DFT results

crystal	space group	case	method	remark	result
monoclinic Nb2Ta8C7S	Cm, no. 8	small pair separation	optB88-vdW	-	N(E) within ~0.4 eV of E_F 0.361 states/eV per atom
rhombohedral Al2AsSb	R-3m, no. 166	-	r2SCAN meta-GGA	-	N(E) within ~0.4 eV of E_F 0.329 states/eV per atom
trigonal NbZr2Hf2S10	P3m1, no. 156	-	r2SCAN meta-GGA	-	N(E) within ~0.4 eV of E_F 0.198 states/eV per atom
orthorhombic PdNb3Ti4	Pmmm, no. 47	neutral Nb vacancy defect (v_Nb) (site 2 of 2), 32-site supercell	DFT (PBEsol)	-	N(E) within ~0.4 eV of E_F 1.352 states/eV per atom
AuSnSb	F-43m	Ge substituting for Sb, 1 in 8	HSE12s	-	N(E) within ~0.4 eV of E_F 0.353 states/eV per atom
hexagonal Ca2Sr3Sb3	P6_3/mcm, no. 193	neutral O interstitial (O_i), 32-site supercell	DFT (PBEsol)	-	N(E) within ~0.4 eV of E_F 0.255 states/eV per atom
tetragonal Pt5Rh3	I4/mmm, no. 139	substitutional Ag impurity at the Pt site (Ag_Pt) (next to 6 Pt and 6 Rh), substituted fraction x = 1/20	SOGGA11	-	N(E) within ~0.4 eV of E_F 1.562 states/eV per atom
tetragonal PdPtCa2	P4/mmm, no. 123	-	r2SCAN+rVV10	-	N(E) within ~0.4 eV of E_F 0.282 states/eV per atom
tetragonal Pt2Mg	I4_1/amd, no. 141	neutral Mg-on-Pt antisite defect (Mg_Pt) (next to 4 Mg and 8 Pt), 24-site supercell	HISS	-	N(E) within ~0.4 eV of E_F 0.287 states/eV per atom
rhombohedral Al17Nb	R3m, no. 160	-	vdW-DF3-opt1	-	N(E) within ~0.4 eV of E_F 0.432 states/eV per atom
Mg3Y3Au2Cu	P31m	-	r2SCAN meta-GGA	-	N(E) within ~0.4 eV of E_F 0.738 states/eV per atom
tetragonal Bi4Y5Te	I4/m, no. 87	neutral Te-on-Y antisite defect (Te_Y) (next to 4 Bi and 2 Te), 30-site supercell	HSE06 hybrid DFT	doubtful	N(E) within ~0.4 eV of E_F 0.199 states/eV per atom
hexagonal InNi3	P6_3/mmc, no. 194	substitutional Mo impurity at the Ni site (Mo_Ni), substituted fraction x = 1/18	r2SCAN meta-GGA	-	N(E) within ~0.4 eV of E_F 0.906 states/eV per atom; spin polarisation near the Fermi level -17.54 %; total magnetization of the cell 2.797 μ_B; maximum local spin moment 0.305 μ_B
cubic GaCoIrSc	F-43m, no. 216	-	r2SCAN meta-GGA	-	N(E) within ~0.4 eV of E_F 0.320 states/eV per atom
tetragonal Cu3Au12Mn	P4/mmm, no. 123	neutral Cu-on-Au antisite defect (Cu_Au) (site 1 of 5), 32-site supercell	DFT (PBEsol)	doubtful	N(E) within ~0.4 eV of E_F 0.368 states/eV per atom
trigonal TaZrC2	P3m1, no. 156	substitutional Sc impurity at the Ta site (Sc_Ta) (site 2 of 3), substituted fraction x = 1/9	r2SCAN meta-GGA	-	N(E) within ~0.4 eV of E_F 0.241 states/eV per atom
tetragonal Bi2O2Te	I4/mmm, no. 139	-	HSE06 hybrid DFT	-	N(E) within ~0.4 eV of E_F 0.023 states/eV per atom
Ca2Zn3Ga4Si	P-4m2	neutral Zn vacancy (5-fold site), 30-atom cell	r2SCAN+SOC	-	N(E) within ~0.4 eV of E_F 0.274 states/eV per atom
trigonal MoTaSiC3	P3m1, no. 156	substitutional N impurity at the C site (N_C) (next to 3 Mo and 1 Ta), substituted fraction x = 1/12	HSE12s	doubtful: the average over energy may be far from the value at the Fermi level itself, and can even change the other way	N(E) within ~0.4 eV of E_F 0.298 states/eV per atom
rhombohedral Ti2Al4C5	R-3m, no. 166	-	OFR2	-	N(E) within ~0.4 eV of E_F 0.181 states/eV per atom
orthorhombic Zn5Pt5La2	Pmmm, no. 47	substitutional Ag impurity at the Pt site (Ag_Pt) (next to 6 Zn), substituted fraction x = 1/10	mTASK	-	N(E) within ~0.4 eV of E_F 0.399 states/eV per atom
Ba2CaMg3	P4/mmm	-	DFT (PBEsol)	-	N(E) within ~0.4 eV of E_F 0.926 states/eV per atom
orthorhombic GaAg4Au	Amm2, no. 38	substitutional Ge impurity at the Ga site (Ge_Ga), substituted fraction x = 1/6	DFT (PBEsol)	-	N(E) within ~0.4 eV of E_F 0.273 states/eV per atom
cubic InPd3	Pm-3m, no. 221	substitutional Ge impurity at the In site (Ge_In), substituted fraction x = 1/8	r2SCAN+D3(BJ)-ATM	-	N(E) within ~0.4 eV of E_F 0.683 states/eV per atom
cubic InMn4Hf	F-43m, no. 216	substitutional Ti impurity at the Hf site (Ti_Hf), substituted fraction x = 1/4	DFT (PBEsol)	-	N(E) within ~0.4 eV of E_F 1.280 states/eV per atom; spin polarisation near the Fermi level 22.09 %; total magnetization of the cell 6.431 μ_B; maximum local spin moment 0.777 μ_B
tetragonal Ag2Mg6Ba	P4/mmm, no. 123	-	r2SCAN meta-GGA	-	N(E) within ~0.4 eV of E_F 0.473 states/eV per atom
ZrRu2Sn	Fm-3m	Si substituting for Sn, 1 in 8	rev-vdW-DF2	-	N(E) within ~0.4 eV of E_F 0.234 states/eV per atom
cubic In3Se4	Fd-3m, no. 227	-	r2SCAN meta-GGA	-	N(E) within ~0.4 eV of E_F 0.322 states/eV per atom
tetragonal Ti2HfN3	P4/nmm, no. 129	neutral N vacancy defect (v_N) (next to 1 Hf and 5 Ti), 48-site supercell	DFT (PBEsol)	-	N(E) within ~0.4 eV of E_F 0.398 states/eV per atom
cubic Ru7Zr4Si6	Im-3m, no. 229	neutral Si-on-Ru antisite defect (Si_Ru) (12-fold site), 34-site supercell	HSE06 hybrid DFT	-	N(E) within ~0.4 eV of E_F 0.331 states/eV per atom
trigonal CrMoC2	P-3m1, no. 164	substitutional Ni impurity at the Cr site (Ni_Cr) (site 1 of 2), substituted fraction x = 1/8	r2SCAN meta-GGA	-	N(E) within ~0.4 eV of E_F 0.499 states/eV per atom
orthorhombic Al4Ni2HfY	Amm2, no. 38	-	HSE06 hybrid DFT	-	N(E) within ~0.4 eV of E_F 0.237 states/eV per atom